{"compound": "BSe", "space_group": "R-3m, #166", "method": "r2SCAN+rVV10", "monolayer thickness between outermost atomic centers [Å]": 3.52, "monolayer strain on release from the crystal [%]": 0.0, "bulk interlayer spacing [Å]": 7.08, "shortest interlayer contact distance d_min [Å]": 4.02}
{"compound": "TaBS", "space_group": "P-3m1, #164", "method": "r2SCAN+rVV10", "monolayer thickness between outermost atomic centers [Å]": 6.39, "monolayer strain on release from the crystal [%]": 0.0, "bulk interlayer spacing [Å]": 9.50, "shortest interlayer contact distance d_min [Å]": 3.62}
{"compound": "SrBr3", "space_group": "Pmmn, #59", "method": "r2SCAN+rVV10", "monolayer thickness between outermost atomic centers [Å]": 6.79, "bulk interlayer spacing [Å]": 9.96, "shortest interlayer contact distance d_min [Å]": 3.93}
{"compound": "C24H16Cu4N30", "space_group": "P-1", "method": "r2SCAN+rVV10", "monolayer thickness between outermost atomic centers [Å]": 9.77, "bulk interlayer spacing [Å]": 8.69, "shortest interlayer contact distance d_min [Å]": 2.39}